First-principles data

yttrium borate in #62 was studied in HSE, where its calculated bandgap energy equals 6.5 eV.